According to PBEsol, NbWMo [P3m1] has an a-axis length of 4.491 Å, a length of lattice vector c of 2.761 Å, a mass per unit volume of 12.83 g cm⁻³ and a mean NN distance of 2.745 Å.